Computed values

crystal	case	method	remark	result
oxygen vacancy (V_O) close to the interface between amorphous Al2O3 and amorphous InGa3Zn2O8	z = 5.0 Å into a-InGa3Zn2O8 (z = 0 at interface 2), bonding neighbors: 2 Ga, 2 Zn	r2SCAN	one site in one model; one charge is only metastable; the glass itself may hold the carrier; not converged with the cell's size; a lower structure may be missing; the same calculation in HSE06 missed its lab check	transition level above valence band of amorphous InGa3Zn2O8 (+2/+1) 2.28 eV; transition level above valence band of amorphous InGa3Zn2O8 (+2/0) 1.93 eV
defect complex of an oxygen vacancy and an added nitrogen atom near the a-HfO2/a-InGa3Zn2O8 heterointerface	5.8 Å into the a-HfO2 from interface 1	r2SCAN	one site in one model; a metastable level in HSE06; the same calculation in HSE06 missed its lab check	transition level above valence band of amorphous InGa3Zn2O8 (0/-1) 1.67 eV